{"formula": "hexagonal WAl5", "sg": "P6_322", "case": "germanium at the aluminum position (Ge_Al) (site 1 of 3), 1 in 40", "xc": "SG4", "N(E) within ~0.4 eV of EF [states/eV per atom]": 0.203}